First-principles data

Q: What does rVV10 give for C3I3Sb3 (space group R-3c) (pressure: 3 GPa)?
A: The calculated smallest valence-to-conduction band gap at the same k-point is 0.846 eV.

Task: estimate the DFT-LDA result for NbRu2Ag (space group P4/mmm).
Answer: density of states within about 0.2 eV of the Fermi energy 0.989 states/eV per atom and Fermi-surface average of vF 3.427 10⁵ m/s

Task: estimate the evGW0@r2SCAN result for Ag4C4N4Te3S (space group Pm) (+3% (001) biaxial strain).
Answer: calculated electronic band gap 3.1 eV

Q: What does DFT (PBEsol) give for FeRh4Zn2Sn (space group P4/mmm)?
A: The cell volume per atom is 14 Å³/atom.

Q: What does rMGGAC give for CrRu2 (space group C2/m)?
A: The density of states within about 0.2 eV of the Fermi energy is 0.994 states/eV per atom.

Q: What does rev-vdW-DF2 give for Hf2VS4Te2 (space group P3m1)?
A: The cell volume per atom is 23 Å³/atom.

Q: What does PBE+U give for MgV2F12 (space group I-42d)?
A: The cell volume per atom is 15 Å³/atom.

Task: estimate the vdW-DF2 result for MgCd4Zn2Te7 (space group Imm2).
Answer: calculated electronic band gap 0.7 eV

Task: estimate the GFN1-xTB (tight binding) result for B4P3Bi (space group I-42m).
Answer: lowest q = 0 optical phonon frequency ν_opt (minus sign if imaginary) 162.2 cm⁻¹

Q: What does r2SCAN+rVV10 give for CoCl3 (space group R-3)?
A: The calculated electronic band gap is 1.6 eV.

Task: estimate the vdW-DF result for Cu2ZnGeTe4 (space group I-4) (+1.5% uniaxial strain along [001], other dimensions held).
Answer: strain energy per atom 1.106 meV per atom and σ (uniaxial, tension positive) 0.752 GPa

Q: What does DFT (PBEsol) give for Pb4SSeTe2 (space group Imma) (applied [010]–[001] shear of +1.5%)?
A: The harmonic average of the effective mass of holes over crystal directions is 0.102 m_0, the strain energy per atom is 0.344 meV per atom and the shear stress τ is 0.245 GPa.